When BiOsBa$_2$O$_6$ (R-3) (at 6 GPa) is calculated with vdW-DF2 (remark: not the ground state), the maximum site-projected spin moment is 1.865 Bohr magnetons. We ran rVV10 on CaKSb (P4/nmm) and found that its average volume per atom is 38.6 A^3/atom. When Zn$_4$Ni$_3$Hf (I4/mmm) (on the lattice of HfTi3Zn4) is calculated with HSE, the N(E) within ~0.2 eV of E$_F$ is 0.421 states/eV per atom, the spin polarization near the Fermi level is -14.66 % and the maximum site-projected spin moment is 1.027 Bohr magnetons. When KCsSe (P4$_2$/mmc) is calculated with GGA-PBEsol, the CBM effective mass is 0.33 m0. We ran HSE on CaV2O6 (C2/m) and found that its computed energy band gap is 4.50 eV. When RbIF$_6$ (R-3m) is calculated with r²SCAN, the D$_{calc}$ is 3.839 g/cc, the mean nearest-neighbour (NN) spacing is 2.118 Å, the a is 7.892 Å and the mean distance between the iodine site and the 6 closest atoms is 1.996 Å. We ran GGA-PBEsol on Cs5RbAu2Br4 (C2) and found that its one-third of the trace of the high-frequency dielectric tensor is 3.035 and its mean long-wavelength refractive index is 1.742. When SnAlAgTe$_4$ (I-4) is calculated with BEEF-vdW, the CBM effective mass is 0.41 m0. When SnPbSSe (R-3m) is calculated with PET-MAD-S 1.6 (machine-learned potential), the bulk modulus is 51 GPa. When MgLaYAl (F-43m) is calculated with r²SCAN, the elastic stiffness constant C$_{44}$ is 53.65 GPa, the Poisson's ratio (Voigt–Reuss–Hill average) is 0.223, the polycrystalline longitudinal elastic wave velocity v$_l$ is 4.680 km s⁻¹, the isotropic aggregate V$_S$ is 2.794 km s⁻¹ and the Debye temperature Θ$_D$ from the average sound velocity is 306.8 K. We ran r²SCAN on ZnBa$_2$H$_6$ (P-3m1) and found that its ε(0) is 15.5. We ran HSE on Cu$_4$PbSrO$_4$ (I-4m2) and found that its ΔH$_f$ is -1.03 eV per atom. We ran GGA-PBEsol on IrRu$_4$MoNb$_2$ (P4/mmm) and found that its elastic stiffness constant C$_{33}$ is 423.0 GPa, its elastic stiffness constant C$_{44}$ is 153.3 GPa, its Poisson's ratio (Voigt–Reuss–Hill average) is 0.310, its polycrystalline longitudinal elastic wave velocity v$_l$ is 6.091 km s⁻¹, its isotropic aggregate V$_S$ is 3.197 km s⁻¹ and its Debye temperature Θ$_D$ from the average sound velocity is 435.2 K. When SrHOBr (P6$_3$mc) is calculated with GGA-PBEsol, the elastic stiffness constant C$_{13}$ is 20.13 GPa, the elastic stiffness constant C$_{33}$ is 62.51 GPa, the elastic stiffness constant C$_{44}$ is 10.02 GPa, the Poisson's ratio (Voigt–Reuss–Hill average) is 0.323, the polycrystalline longitudinal elastic wave velocity v$_l$ is 3.800 km s⁻¹ and the isotropic aggregate V$_S$ is 1.942 km s⁻¹. We ran HSE06+D3(BJ) on In$_2$Y$_2$Se$_5$S (Cm) (-4.5% uniaxial strain along [001], other dimensions held) and found that its computed minimum direct band gap is 1.424 eV, its energy relative to the unstrained structure is 15.23 meV atom⁻¹ and its tension-positive uniaxial stress is -4.110 GPa. When Hg$_2$MgSSe$_2$ (Cmc2$_1$) is calculated with HLE17, the directionally averaged hole effective mass (harmonic mean) is 0.387 m0. When gamma′-Ni3Al (Pm-3m) (+1.2% biaxial strain in the (110) plane) is calculated with HISS, the average volume per atom is 11.2 A^3/atom. We ran rVV10 on BrCl (Cm) (remark: doubtful) and found that its b lattice parameter is 6.886 Å. We ran HSE on Zn$_4$MgSe$_2$Te$_3$ (I-4m2) (on the lattice of MgCd4Se2Te3) and found that its computed minimum direct band gap is 1.488 eV. When Au$_2$CS$_3$ (P2$_1$/m) is calculated with r²SCAN+D3(BJ) (remark: without LO-TO splitting), the highest Γ-point phonon frequency is 956 cm-1. We ran HISS on SnZnAg$_2$STe$_3$ (Cm) and found that its average volume per atom is 29.5 A^3/atom. We ran DFT-LDA on Al$_2$PAs (R3m) (+2.25% biaxial strain in the (0001) plane, other dimensions held) and found that its computed minimum direct band gap is 1.785 eV. We ran GW (G0W0@HSE06) on WCd$_2$MgO$_6$ (R3) and found that its computed minimum direct band gap is 4.514 eV. We ran rev-vdW-DF2 on Al$_2$Pt$_3$Sr (P6/mmm) and found that its ΔH$_f$ is -1.01 eV per atom. When BaAgGaSn2 (I4mm) is calculated with PET-OMat-S (machine-learned potential), the average volume per atom is 27.4 A^3/atom. When NiSrSi$_3$ (Fmm2) is calculated with HSE, the average volume per atom is 16.9 A^3/atom. When Rb$_2$CsI$_3$ (P-3m1) is calculated with GGA-PBEsol, the Debye temperature Θ$_D$ from the average sound velocity is 103.6 K. We ran r²SCAN on Cu$_2$BeBr$_4$ (I-42m) and found that its D$_{calc}$ is 4.540 g/cc, its mean nearest-neighbour (NN) spacing is 2.269 Å, its a is 5.669 Å, its unit cell dimension c is 10.37 Å and its average bond length from Br to its 3 closest atoms is 2.364 Å. We ran r²SCAN on WTaNb$_4$ (P2/m) and found that its N(E) within ~0.4 eV of E$_F$ is 1.149 states/eV per atom, its max. Γ phonon freq. (computed cell) is 217.1 cm-1 and its excess enthalpy over a mechanical mixture of I4/mmm Nb$_2$W and I4/mmm Nb$_2$Ta is 8.424 meV atom⁻¹. When hexagonal VSi$_2$ is calculated with HSE (remark: without LO-TO splitting), the highest Γ-point phonon frequency is 449 cm-1. We ran HSE12 on HgGaI (P3m1) and found that its computed energy band gap is 0.41 eV. We ran r²SCAN on ZnCu$_2$GeS$_3$Te (Cm) and found that its average volume per atom is 20.5 A^3/atom.